Simulation summary

[r2SCAN] Rh2IrPtAl4 in P4/mmm: cell volume per atom = 13.6 Å3/atom
[r2SCAN] K4CuO2Br2 in Ibam: magnetic moment = 0.00 μ_B/atom
[r2SCAN+U] monoclinic lithium copper cobalt fluoride (LiCuCoF6) in Pc: cell volume per atom = 10.6 Å3/atom
[r2SCAN] monoclinic lithium strontium zirconium fluoride (LiSrZr2F11) in C2/m: mass density = 3.59 g/cc, energy above the lowest-energy combination of other phases = 44 meV/atom, energy of cohesion = 5.59 eV/atom